RPBE//rev-vdW-DF2 run on Si2H6(ads) → SiH3SiH2(ads) + H(ads) on WSi2(112) (tetragonal, Si termination, Cl precoverage 8.0 nm⁻²), 1.24 nm² cell (remark: the surface itself rearranges; the layer rearranges into a lower form than its reference; the layer rearranges into a higher form than its reference, and a lower one may exist; the layer has a lower arrangement that the search missed; the saddle has no imaginary mode on a rigid slab; may include a further rebuilding of the surface) finished: reverse activation barrier from the separately adsorbed products = 0.10 eV
rev-vdW-DF2 run on reaction Si3H8* → SiH3SiH2SiH2* + H* on Si-terminated IrSi(011) (axes b < a < c) precovered with 2.5 CH2CHCH2 per nm², 1.57 nm² cell (remark: this method missed its lab check on clean surfaces' barriers; the layer rearranges into a higher form than its reference, and a lower one may exist; an adsorbate has partly split; an adsorbed state may be short-lived; the saddle has no imaginary mode on a rigid slab; the saddle is mainly another motion than the bond's breaking) finished: reverse activation barrier from the separately adsorbed products = 2.05 eV
r2SCAN+rVV10//rev-vdW-DF2 run on N2H4* dissociation to 2 NH2* on the Mo(321) surface covered with 2.7 CH2CHCH2 per nm², 1.11 nm² cell (remark: the same calculation in rev-vdW-DF2 missed its lab check on clean surfaces' barriers) finished: reverse activation barrier from the separately adsorbed products = 3.67 eV, energy of the transition state less that on the clean surface, both relative to the gas = 0.55 eV
optB88-vdW//rev-vdW-DF2 run on the reaction Si3H8* → SiH3SiH2* + SiH3* on Ni/Si-terminated NiSi(111) precovered with 1.3 iPr-amd per nm², 1.54 nm² cell, iPr-amd: N,N'-diisopropylacetamidinate (remark: the same calculation in rev-vdW-DF2 missed its lab check on clean surfaces' barriers; the layer rearranges into a higher form than its reference, and a lower one may exist) finished: reverse activation barrier from the separately adsorbed products = 2.21 eV, energy of the transition state relative to the gas-phase reactant = 0.08 eV
optB88-vdW//rev-vdW-DF2 run on elementary step SiH4* → SiH3* + H* on the Si termination of NbSi2(10-12) at 5.2 nm⁻² I precoverage, 1.53 nm² cell (remark: the same calculation in rev-vdW-DF2 missed its lab check on clean surfaces' barriers; the layer rearranges into a higher form than its reference, and a lower one may exist; an adsorbed state may be short-lived; the surface itself rearranges) finished: reverse activation barrier from the separately adsorbed products = 0.94 eV
optB88-vdW//rev-vdW-DF2 run on reaction SiH3CH3* → CH3* + SiH3* on Co/Si-terminated CoSi(100) precovered with 1.9 (EtCp) per nm², 1.56 nm² cell (remark: the same calculation in rev-vdW-DF2 missed its lab check on clean surfaces' barriers) finished: reverse activation barrier from the separately adsorbed products = 1.05 eV, energy of the transition state relative to the gas-phase reactant = -0.15 eV